DFT results

| compound | symmetry | system | expt. | theory | remark | result |
|---|---|---|---|---|---|---|
| AlFe2O4 spinel | - | - | - | LDA | doubtful: it includes the strain energy of another functional's geometry | formation energy -2.01 eV per atom |
| hexagonal WO3 | P6/mmm | (11-20) surface, 8.6 Å film | WO3 (P21/c): electron affinity 6.4 eV | PBEsol | - | EA 6.25 eV |
| HfSe8TiZr2 | P2/m, no. 10 | ultrathin sheet, N = 2 layers | - | r2SCAN+rVV10 | - | valence band maximum below the vacuum level 5.78 eV |
| AsGa3In2N4 | P1, no. 1 | - | - | PBE | doubtful: it includes the strain energy of another functional's geometry | ΔH_mix relative to In2Ga3As5 (C2) and In2Ga3N5 (C2) 115.4 meV per atom |
| AlB5O | C2/m, no. 12 | - | - | SCAN | - | average electron effective mass 0.37 mₑ |
| Al5As2GaN4 | P31m, no. 157 | - | - | PBEsol | - | mean atomic volume 14.0 Å^3/atom |
| TiAl3 (titanium trialuminide) | Cmmm, no. 65 | neutral aluminum antisite on the titanium site, Ti-rich limit, 36-atom supercell | - | PBEsol | - | defect formation energy 1.41 eV |
| epsilon-InSe | P-6m2 | Pb substituting for In (site 2 of 2), 1 in 16 | - | PBE+D3(BJ) | doubtful: the moment doesn't fit the electron count, so bands are partly filled on this k-mesh | total spin magnetic moment of the cell 0.766 Bohr magnetons; highest spin magnetic moment among all atomic sites 0.106 Bohr magnetons |
| NiFe | P-6m2 | (11-20) surface, 6.2 Å film | - | PBE | doubtful | spin polarization near the Fermi level -69.52 % |
| MnBi2Se4 | P-1 | Pb substituting for Bi (7-fold site), 1 in 8 | - | r2SCAN | not the ground state | energy of substitution -0.16 eV |
| ZrGeO4 (zirconium orthogermanate) | F222, no. 22 | oxygen-site nitrogen (3-fold site), at a (110) biaxial strain of +1.5% (ordered structure's axes), site fraction 1/20 | - | r2SCAN | doubtful: it includes the strain energy of another functional's geometry | energy of substitution 5.36 eV |
| Cd4S3Se | P3m1 | neutral Se vacancy, 32-atom cell, from the pure elements | - | r2SCAN | - | defect formation energy 2.98 eV |